Calculated properties

Calculations on (Zn, Ta) co-doped CaTiO₃ perovskite (1 Zn and 2 Ta on Ti sites per 8 f.u.) (lowest arrangement found, stress-free, space group P1) with r2SCAN+rVV10 (remark: not checked against measurements) yield a mean calcium–ligand distance of 2.451 angstrom, a shortest bond distance involving calcium of 2.268 angstrom, an effective number of neighbours coordinating calcium of 7.3, a largest deviation of Ca from its ideal lattice site of 0.33 angstrom, a mean titanium–ligand distance of 1.956 angstrom and a shortest bond distance involving titanium of 1.844 angstrom.